Simulation summary

Task: estimate the rev-vdW-DF2 result for WBr4 adsorbed on W(110) (remark: some starts fell apart, so it may be short-lived).
Answer: shortest W(adsorbate)–W(surface) bond length 2.52 angstrom, minimum bond length from adsorbed-species bromine to surface tungsten 2.71 angstrom and largest W-Br bond length inside the adsorbate 2.75 angstrom